Calculations on Cl trapped at a vacancy of Ti in TiC (space group Fm-3m) (Cl next to 5 Ti and 6 C, host C displaced off the lattice sites) with r2SCAN (remark: not checked against measurements; the lowest interstitial has a host atom off its site, which may take a high barrier to reach; the lone vacancy reconstructs, with host C displaced off the lattice sites) yield a binding energy Eb between the vacancy and the Cl interstitial (zero-point vibrations omitted, positive if binding is favourable) of 4.23 eV and an Eb of interstitial Cl to the vacancy (with ZPE, Eb > 0 for attraction) of 4.23 eV.